Relaxed structures from a DFT study of an uncharged 180° domain wall in a CuInP2S6-type monolayer of CuYP2Se6; started between two rows of mobile ions

They can include metastable forms, forms that only their symmetry keeps from distorting, and reference structures, such as a clean host or a free molecule. Many lattices were held, and may come from another functional.

A free-standing sheet (4 Cu, 8 P, 24 Se and 4 Y atoms), relaxed in r2SCAN+rVV10:
40
Lattice="5.6306 -3.2508 0 22.5225 13.0034 0 0 0 18" pbc="T T F"
Se 15.202 8.739 6.866
Se 18.744 8.649 6.955
Se 22.747 8.643 7.012
Se 5.825 -1.165 7.117
Se 26.357 8.824 7.057
Se 24.354 11.838 7.07
Se 16.584 5.319 7.271
Se 11.063 2.024 7.421
Se 9.521 5.225 7.427
Se 9.386 -1.063 7.504
Se 7.447 2.225 7.514
Se 13.176 5.743 7.454
P 16.94 9.767 7.638
Cu 20.736 9.763 7.552
P 0.084 -0.02 7.802
Cu 3.828 -0.147 7.881
P 16.819 3.268 7.941
P 5.622 3.224 8.11
Y 18.841 6.353 8.708
Y 13.101 3.294 8.914
Y 24.455 9.741 9.086
Y 7.343 -0.012 9.292
P 16.873 9.731 9.889
Cu 14.85 6.493 10.119
P 22.574 12.949 10.059
P 16.832 3.314 10.198
P 11.249 0.049 10.362
Cu 9.348 3.335 10.448
Se 4.016 -1.972 10.547
Se 16.908 7.597 10.496
Se 20.726 7.562 10.486
Se 18.744 10.592 10.578
Se 22.287 10.857 10.573
Se 1.945 0.768 10.729
Se 14.967 4.254 10.93
Se 11.356 4.482 10.943
Se 18.601 4.462 10.883
Se 9.38 1.052 11.045
Se 13.004 1.265 10.988
Se 5.598 1.28 11.134

A free-standing sheet (4 Cu, 8 P, 24 Se and 4 Y atoms), relaxed in r2SCAN+rVV10:
40
Lattice="5.6306 -3.2508 0 22.5225 13.0034 0 0 0 18" pbc="T T F"
Se 5.409 -1.162 7.23
Se 1.919 -0.853 7.23
Se 3.932 2.015 7.23
Se 11.04 2.089 7.23
Se 7.55 2.398 7.23
Se 9.563 5.266 7.23
Se 16.671 5.339 7.23
Se 13.181 5.649 7.23
Se 15.194 8.517 7.23
Se 22.301 8.59 7.23
Se 18.811 8.9 7.23
Se 20.824 11.767 7.23
P 0 0 7.793
P 5.631 3.251 7.793
P 11.261 6.502 7.793
P 16.892 9.753 7.793
Y 7.507 0 8.744
Y 13.138 3.251 8.744
Y 18.769 6.502 8.744
Y 24.399 9.753 8.744
P 0 0 10.047
P 5.631 3.251 10.047
P 11.261 6.502 10.047
P 16.892 9.753 10.047
Cu 3.754 0 10.182
Cu 9.384 3.251 10.182
Cu 15.015 6.502 10.182
Cu 20.646 9.753 10.182
Se 7.388 -2.106 10.77
Se 9.391 0.949 10.77
Se 13.018 1.145 10.77
Se 5.744 1.157 10.77
Se 15.022 4.2 10.77
Se 11.374 4.408 10.77
Se 18.649 4.396 10.77
Se 20.652 7.451 10.77
Se 24.28 7.647 10.77
Se 17.005 7.658 10.77
Se 26.283 10.702 10.77
Se 22.635 10.909 10.77

A free-standing sheet (4 Cu, 8 P, 24 Se and 4 Y atoms), relaxed in PBEsol:
40
Lattice="5.5661 -3.2136 0 22.2643 12.8543 0 0 0 18" pbc="T T F"
Se 15.114 8.656 6.631
Se 5.947 -1.194 6.897
Se 18.675 8.372 6.906
Se 22.703 8.518 6.875
Se 24.281 11.583 6.92
Se 20.607 11.866 6.918
Se 16.203 5.382 7.347
Cu 20.649 9.559 7.424
Se 10.854 1.976 7.542
P 16.885 9.591 7.485
P 0.27 -0.08 7.599
Se 3.717 1.98 7.749
Se 9.362 5.139 7.677
Se 7.456 2.229 7.794
Se 13.081 6.003 7.774
Cu 3.975 -0.4 8.047
P 16.494 3.377 8.142
P 5.528 3.14 8.284
Y 18.702 5.994 8.63
Y 12.81 3.37 9.024
Y 24.344 9.565 8.976
Y 6.972 -0.088 9.37
P 16.653 9.571 9.716
P 0.244 -0.095 9.858
Cu 14.364 6.457 9.954
Se 4.225 -1.738 10.226
Se 20.467 7.572 10.207
Se 16.555 7.423 10.251
Se 22.033 10.677 10.322
P 16.494 3.408 10.401
P 10.995 0.137 10.515
Se 18.549 10.387 10.458
Cu 9.086 3.381 10.577
Se 2.126 0.655 10.653
Se 9.045 1.077 11.095
Se 12.724 1.426 11.125
Se 14.588 4.325 11.08
Se 11.104 4.497 11.082
Se 18.257 4.553 11.103
Se 5.506 1.349 11.369

A free-standing sheet (4 Cu, 8 P, 24 Se and 4 Y atoms), relaxed in PBEsol:
40
Lattice="5.5661 -3.2136 0 22.2643 12.8543 0 0 0 18" pbc="T T F"
Se 5.248 -1.111 7.254
Se 1.98 -0.776 7.254
Se 3.904 1.887 7.254
Se 10.814 2.103 7.254
Se 7.546 2.438 7.254
Se 9.47 5.101 7.254
Se 16.38 5.316 7.254
Se 13.112 5.651 7.254
Se 15.036 8.314 7.254
Se 21.946 8.53 7.254
Se 18.678 8.865 7.254
Se 20.602 11.528 7.254
P 0 0 7.782
P 5.566 3.214 7.782
P 11.132 6.427 7.782
P 16.698 9.641 7.782
Y 7.421 0 8.693
Y 12.988 3.214 8.693
Y 18.554 6.427 8.693
Y 24.12 9.641 8.693
P 0 0 10.032
P 5.566 3.214 10.032
P 11.132 6.427 10.032
P 16.698 9.641 10.032
Cu 3.711 0 10.084
Cu 9.277 3.214 10.084
Cu 14.843 6.427 10.084
Cu 20.409 9.641 10.084
Se 7.321 -2.042 10.746
Se 9.24 0.934 10.746
Se 5.704 1.108 10.746
Se 12.887 1.172 10.746
Se 14.806 4.147 10.746
Se 11.27 4.322 10.746
Se 18.453 4.386 10.746
Se 20.372 7.361 10.746
Se 16.836 7.535 10.746
Se 24.019 7.599 10.746
Se 25.938 10.574 10.746
Se 22.402 10.749 10.746

A free-standing sheet (4 Cu, 8 P, 24 Se and 4 Y atoms), relaxed in LDA:
40
Lattice="5.5143 -3.1837 0 22.0574 12.7348 0 0 0 18" pbc="T T F"
Se 14.984 8.541 6.673
Se 5.908 -1.187 6.864
Se 18.531 8.265 6.945
Se 22.517 8.431 6.897
Se 24.081 11.442 6.906
Se 20.417 11.738 6.911
Se 16.028 5.365 7.388
Cu 20.482 9.459 7.425
P 16.75 9.484 7.509
P 0.287 -0.093 7.569
Se 10.725 1.979 7.555
Se 3.676 1.953 7.73
Se 9.266 5.073 7.735
Se 7.408 2.224 7.811
Se 12.971 5.996 7.828
Cu 3.956 -0.399 7.999
P 16.323 3.366 8.183
P 5.472 3.114 8.274
Y 18.533 5.905 8.659
Y 12.666 3.364 9.017
Y 24.152 9.467 8.982
Y 6.876 -0.1 9.341
P 16.504 9.48 9.726
P 0.268 -0.1 9.817
Cu 14.22 6.41 10
Se 4.222 -1.687 10.171
Se 20.279 7.528 10.19
Se 16.396 7.344 10.271
Se 21.817 10.561 10.264
P 16.319 3.386 10.431
Se 18.409 10.277 10.445
P 10.867 0.145 10.491
Se 2.147 0.644 10.611
Cu 8.98 3.365 10.576
Se 8.92 1.078 11.056
Se 12.586 1.43 11.103
Se 14.411 4.29 11.094
Se 10.986 4.448 11.089
Se 18.075 4.523 11.136
Se 5.419 1.329 11.327

A free-standing sheet (4 Cu, 8 P, 24 Se and 4 Y atoms), relaxed in LDA:
40
Lattice="5.5143 -3.1837 0 22.0574 12.7348 0 0 0 18" pbc="T T F"
Se 5.172 -1.088 7.271
Se 1.986 -0.751 7.271
Se 3.871 1.84 7.271
Se 10.687 2.095 7.271
Se 7.5 2.432 7.271
Se 9.385 5.023 7.271
Se 16.201 5.279 7.271
Se 13.014 5.616 7.271
Se 14.899 8.207 7.271
Se 21.715 8.463 7.271
Se 18.529 8.8 7.271
Se 20.414 11.391 7.271
P 0 0 7.787
P 5.514 3.184 7.787
P 11.029 6.367 7.787
P 16.543 9.551 7.787
Y 7.352 0 8.669
Y 12.867 3.184 8.669
Y 18.381 6.367 8.669
Y 23.895 9.551 8.669
P 0 0 10.025
P 5.514 3.184 10.025
P 11.029 6.367 10.025
P 16.543 9.551 10.025
Cu 3.676 0 10.115
Cu 9.191 3.184 10.115
Cu 14.705 6.367 10.115
Cu 20.219 9.551 10.115
Se 7.258 -2.006 10.729
Se 9.137 0.921 10.729
Se 5.663 1.085 10.729
Se 12.772 1.178 10.729
Se 14.651 4.105 10.729
Se 11.177 4.268 10.729
Se 18.287 4.362 10.729
Se 20.165 7.288 10.729
Se 16.691 7.452 10.729
Se 23.801 7.545 10.729
Se 25.68 10.472 10.729
Se 22.206 10.636 10.729
